Simulation summary

We ran MACE-MPA-0 (machine-learned potential) on Cd<sub>3</sub>Hg<sub>2</sub>ZnSe<sub>6</sub> in P3m1 (remark: without LO-TO splitting) and found that its highest optical phonon frequency at Γ is 197 cm⁻¹. When Hf<sub>3</sub>Zr<sub>3</sub>PtLi in R3 is calculated with PET-OMat-S (machine-learned potential) (remark: without LO-TO splitting), the highest optical phonon frequency at Γ is 379 cm⁻¹.